Simulation summary

MgTeO4 (No. 14) by DFT (r2SCAN) → Mg-projected mean phonon frequency 313 1/cm, Te-projected mean phonon frequency 259 1/cm, O-projected mean phonon frequency 479 1/cm
Cu3Sn (P63/mmc) by DFT (r2SCAN) → Cu-projected mean phonon frequency 135 1/cm, Sn-projected mean phonon frequency 126 1/cm
Cs2K2TeO5 (P42/mnm) by DFT (r2SCAN) → Cs-projected mean phonon frequency 63 1/cm, K-projected mean phonon frequency 148 1/cm, Te-projected mean phonon frequency 233 1/cm, O-projected mean phonon frequency 374 1/cm
SrMn(SO4)2 (No. 148) by r²SCAN+U → Sr-projected mean phonon frequency 101 1/cm, Mn-projected mean phonon frequency 178 1/cm, S-projected mean phonon frequency 687 1/cm, O-projected mean phonon frequency 507 1/cm